Simulation summary

According to r²SCAN+rVV10, Cs3UNp2S6 (C2/m) has a magnetisation of 0.35 T and a spin polarisation at Fermi level of 100 %.